First-principles data

rev-vdW-DF2 run on C8H22N2O20 in P-1, at 3 GPa (remark: doubtful) finished: effective mass of electrons = 7.23 m0